{"compound": "wurtzite gallium nitride", "system": "Co_Ga center, ground-state configuration in each charge state", "method": "r²SCAN", "remark": "not checked against measurements", "lowest principal value of the elastic dipole (positive if it expands the crystal) (charge +1, Fermi level at the valence band top) [eV]": -2.0, "middle principal value of the elastic dipole (positive if it expands the crystal) (charge +1, Fermi level at the valence band top) [eV]": 1.0, "highest principal value of the elastic dipole (positive if it expands the crystal) (charge +1, Fermi level at the valence band top) [eV]": 1.0}
{"compound": "dissociation step *COH → *OH + *C on the Al-terminated (110) facet of Al3Ti", "method": "RPBE//rev-vdW-DF2", "remark": "not checked against measurements", "reaction energy (each species adsorbed separately) [eV]": -1.14}
{"compound": "(0001)-oriented α-quartz SiO2 taken from a bare surface of siloxane bridges to a loading of 4.9 adsorbed HF per nm²", "system": "1.44 nm² surface cell", "method": "r²SCAN+rVV10", "remark": "a rebuilt layer, which a real surface needn't reach", "highest occupied level of the slab's upper half (relative to vacuum) [eV]": -8.63, "lowest unoccupied level of the slab's upper half (relative to vacuum) [eV]": -2.18}
{"compound": "Ge", "space_group": "Fd-3m", "system": "recoiling Ge atom, bonded to 4 Ge, 144-atom cell at 0 K, kicked about 3° off [-1-1-1], 69° from pointing at a bonded neighbour, on a line that passes 2.1 Å from the Ge atom 4.2 Å ahead, one trajectory after a recoil of 9.95 eV", "method": "r²SCAN molecular dynamics", "distance of the struck atom from its site (at 59.17 fs) [Å]": 2.49, "distance of the struck atom from its site (at 91.11 fs) [Å]": 3.24, "distance of the struck atom from its site (at 134.47 fs) [Å]": 3.77, "distance of the struck atom from its site (at 201.97 fs) [Å]": 4.38, "distance of the struck atom from its site (at 299.47 fs) [Å]": 5.30, "distance of the struck atom from its site (at 449.47 fs) [Å]": 4.99}